Calculated properties

Q: What does PBE give for a (1 1 0) slab of L10 NiPt (5.8 Å thick film)?
A: The electron work function is 5.3 eV.

Task: estimate the PET-OMAD-S (machine-learned potential) result for a (1 0 0) slab of ordered TiSi0.5Ge0.5 (space group C2/m, #12) (8.7 Å thick film).
Answer: surface formation energy 1.1 J m-2

Q: What does WC give for a F-for-O substitution in tetragonal rutile vanadium dioxide (F doping level: 25%)?
A: The mean density of states in a window of roughly ±0.4 eV centred on E_F is 0.466 states/eV per atom, the spin polarization around the Fermi energy is 92.69 %, the cell spin magnetic moment is 3 μ_B and the maximum atom-resolved spin moment is 1.516 μ_B.

Q: What does LDA give for a nanosheet of 1T-PtSSe (4-layer-thick film) (remark: doubtful)?
A: The mean density of states in a window of roughly ±0.2 eV centred on E_F is 0.163 states/eV per atom.